Computed values

amorphous phase of SiO2, reaction Si-O + CH3OH → Si-OCH3 + H-O of one molecule with one Si-O bond, at the bond site of the lowest-energy saddle point identified / rev-vdW-DF2 on r²SCAN+rVV10 geometries (remark: barely checked against measurements; a learned potential made the glass; probably about 0.2 eV too low, to judge by coupled cluster on molecules) / activation barrier (from the molecule's lowest state beside the bond) 0.44 eV
La-doped wurtzite Al0.75Sc0.25N with La on 8.33% of cation sites, (0001) film, equibiaxial strain -1%, one SQS realization, cell contents Al32Sc12La4N48 / r²SCAN (remark: not checked against measurements) / lattice constant a 3.263 Å / lattice constant c 5.156 Å
an O vacancy in amorphous In-Ga-Zn oxide (In:Ga:Zn = 1:1:2), 162-atom sample no. 2 / HISS + transition-state theory with r²SCAN prefactors (remark: a learned potential made the glass; not checked against measurements; the highest saddle's energy is only estimated) / activation energy of the defect's diffusivity (charge +2, 100 to 400 °C) 1.42 eV / log10 of the diffusivity's Arrhenius prefactor in cm²/s (charge +2, 100 to 400 °C) -1.3
gaseous S2, name: disulfur / ωB97X-D3(BJ) / Hirshfeld charge on each S atom 0.00 e / Hirshfeld spin population on each S atom 1
the gas-phase dissociative ionization e⁻ + Zr(OtBu)2 → Zr(OtBu) + OtBu⁺ (rearranged) + 2 e⁻ / B2GP-PLYP-D3(BJ)//ωB97X-D3(BJ) (remark: not checked against measurements; spin-contaminated) / thermochemical threshold energy at 0 K 10.96 eV
a-Ga-Zn-O (cation ratio Ga:Zn = 1:1), O atom (neighbours Ga at 1.90 Å (which has 3 O), Zn at 1.96 Å (4 O), Zn at 1.97 Å (4 O), Zn at 2.13 Å (3 O); 2.84 Å from the defect) at an O vacancy holding one H (charge 0; as H on metal; the missing O was bonded to 2 Ga and 2 Zn; nearest metals Ga at 1.6 Å, Ga at 1.7 Å, Zn at 2.1 Å, Zn at 2.4 Å and Zn at 2.9 Å) / HSE06 on r²SCAN geometries (remark: a learned potential made the glass; this form is never the stable one in HSE06) / net s spin on the atom (in its PAW sphere) 0.012 electrons / net p spin on the atom (in its PAW sphere) 0.069 electrons
amorphous In-Ga-Zn oxide (In:Ga:Zn = 2:2:1), In atom (bonded to 6 O; 3.20 Å from the defect) at interstitial H (charge +1; as a hydroxyl; nearest metals In at 2.6 Å, Ga at 2.6 Å, In at 2.7 Å, Ga at 2.7 Å and Ga at 3.0 Å) / HSE06 on r²SCAN geometries (remark: such values missed their lab check, which had only other elements; a learned potential made the glass) / quadrupole coupling C_Q of ¹¹⁵In 119 MHz
the gas-phase dissociative electron attachment e⁻ + GeEt3 → GeEt2 + C2H5⁻ / ωB97M-V//ωB97X-D3(BJ) (remark: not checked against measurements) / thermochemical threshold energy at 0 K 2.12 eV
clean α-Al2O3(0001) surface, ordered monolayer of the thiol C6H5F9S (R-SH → RS* + H*, R = 1H,1H,2H,2H-perfluorohexyl, H* on a surface anion) / optB88-vdW on rev-vdW-DF2 geometries (remark: this kind of calculation missed its lab check) / packing density with the lowest energy per molecule (out of 2.04, 2.56 and 3.41) 2.04 molecules/nm²
adsorbed CH2CHNH2 on Al/Ni-terminated NiAl(110) / optB88-vdW//rev-vdW-DF2 (remark: the same calculation in rev-vdW-DF2 missed its lab check on binding energies) / harmonic free energy of adsorption at 10 Pa (200 °C) 0.56 eV / harmonic free energy of adsorption at 10 Pa (300 °C) 0.83 eV / harmonic free energy of adsorption at 10 Pa (400 °C) 1.10 eV
the gas-phase reaction Rh(allyl)(cod) + NH3 → Rh(NH2)(cod) + propene, cod: 1,5-cyclooctadiene / ωB97M(2)//PBE0-D3(BJ) (remark: not checked against measurements; the saddle lies below the separated products; the barrier from the reactants' complex may be much higher) / activation enthalpy at 298 K (one step, from separated reactants) 81.5 kJ/mol
bare W(110) slab, reaction toluidine → C7H8N* + H* (by C-H scission; toluidine = p-toluidine), cell footprint 1.13 nm², gas pressure set to 10 Pa / transition-state theory on r²SCAN+rVV10 (remark: this method missed its lab check on sticking probabilities) / Arrhenius activation energy of the reaction from the adsorbed state (250 °C) 0.46 eV / log10 of the prefactor of the reaction from the adsorbed state in s⁻¹ (250 °C) 12.7 / log10 of the rate constant of the reaction from the adsorbed state in s⁻¹ (250 °C) 8.2 / log10 of the reverse rate constant in s⁻¹ (250 °C) 0.6 / log10 of the reaction probability per collision (250 °C) 0.0